Calculated properties

## intermetallic Ta₂MoCo(110) surface in Fm-3m, No. 225, thickness t = 6.7 Å
rev-vdW-DF2 results
work function: 4.84 eV

## titanium monosulphide (TiS) in P-6m2, No. 187, (11-20) surface, thickness t = 6.4 Å
DFT-LDA results
work function: 3.96 eV

## Pd in Fm-3m, (001) surface, 9.8 Å film
DFT (PBE) results
work function: 5.08 eV
experiment: Pd (Fm-3m): work function = 5 eV (photoelectric)

## intermetallic LuReNiAl(110) surface in F-43m, No. 216, thickness t = 8.9 Å
DFT (PBE) results
work function: 3.17 eV